DFT results

- Si(100)-(2×1), with one H on each dimer atom, reaction Si-H* + Sn(iPr)(NMe2)3 → Si-Sn(iPr)(NMe2)2* + HNMe2 (ligand exchange on a hydrogen-ended surface), 1.18 nm² cell: HSE06-D3(BJ)//r2SCAN+rVV10 (remark: its k-points omit Γ, so the gap may be too wide) calculated gap of the thin slab with its surface states (before the step) 2.12 eV, highest occupied level of the slab (before the step, relative to vacuum) -5.50 eV, lowest unoccupied level of the slab (before the step, relative to vacuum) -3.38 eV, calculated gap of the thin slab with its surface states (at the transition state) 2.05 eV, calculated gap of the thin slab with its surface states (after the step, with any gaseous product gone) 2.01 eV, highest occupied level of the slab (after the step, with any gaseous product gone, relative to vacuum) -5.19 eV
- (0001)-oriented beta-Si3N4 with surface concentrations of 6.0 NH2/nm2 and 6.0 NH/nm2, reaction NH2* + H2O2 → OOH* + NH3 (surface group's replacement), calculated in a cell of 1.50 square nanometers: r2SCAN+rVV10 calculated gap of the thin slab with its surface states (before the step) 3.70 eV, calculated gap of the thin slab with its surface states (after the step, with any gaseous product gone) 3.32 eV